compound & symmetry & functional & result \\
\hline
InCr$_2$MoB$_4$ & Pmmm & PET-OMat-S (machine-learned potential) & shear modulus (VRH average) 71.67 GPa; Young's modulus (Voigt–Reuss–Hill average) 190.4 GPa; Poisson's ratio (Hill) 0.329; longitudinal acoustic velocity (polycrystalline average) 6.210 km/s; transverse wave speed c$_T$ in a polycrystalline solid 3.138 km/s; Debye temperature from elastic constants 482.8 K \\
W$_4$S$_7$Te & P3m1 & rVV10 & shear modulus (VRH average) 37.77 GPa; Young's modulus (Voigt–Reuss–Hill average) 93.00 GPa; second-order elastic constant C$_{11}$ 212.0 GPa; second-order elastic constant C$_{12}$ 47.00 GPa; second-order elastic constant C$_{13}$ 13.40 GPa \\